Compound	Space group	System	Functional	Remark	Result
zinc blende Si$_{0.5}$Ge$_{0.5}$	F$\bar{4}$3m, No. 216	substitutional Fe on the Si site (FeSi), ordered-alloy cell, N↑ − N↓ equivalent to 4 μB with defect charge 0 and 5 μB with defect charge -1	HISS	the spin is unsure; this method missed its lab check	transition level above valence band (0/-1) 0.24 eV; transition level below conduction band (0/-1) 1.11 eV
N on O's site in amorphous In-Zn oxide (In:Zn = 1:2)	-	at an O site originally bonded to Zn at 2.00 Å, In at 2.08 Å, Zn at 2.09 Å, In at 2.09 Å	HSE06	a learned potential made the glass; not checked against measurements, and a related check on crystals missed; one site in one model; may include the glass's own relaxation	transition level above valence band (+1/-1) 1.76 eV